## formation of HiPr-amd* and CH$_3$CH$_2$O* from iPr-amd* and CH$_3$CH$_2$OH* on the Co(0001) facet, HiPr-amd: N,N'-diisopropylacetamidine, iPr-amd: N,N'-diisopropylacetamidinate
harmonic transition-state theory on r²SCAN+rVV10//rev-vdW-DF2 results
remark: the same calculation in rev-vdW-DF2 missed its lab check on barriers
base-10 logarithm of the per-site forward rate constant in s⁻¹ at 200 °C and unit coverages: 10.1
base-10 logarithm of the per-site forward rate constant in s⁻¹ at 300 °C and unit coverages: 10.3
base-10 logarithm of the per-site forward rate constant in s⁻¹ at 400 °C and unit coverages: 10.5
log10 of the reverse reaction rate per site in s⁻¹ at unit coverages and 300 °C: 8.5